Calculated properties

[B3LYP-D4/C-PCM with 12 explicit outer waters] Ga(C₂H₃N₃)₂(OH)(H₂O)₃²⁺ (aq), octahedral, singlet, ligand bound by 2 ring N, protonated at ring N ×2; ligand, in any protonation state: 1,2,4-triazole: mean Ga–N_ring bond distance = 2.056 Å, average Ga–OH bond length = 1.895 Å, mean Ga–O(water) bond distance = 2.060 Å, no. of H-bonds donated to outer H₂O = 7, H-bond count with outer waters (solute as acceptor) = 3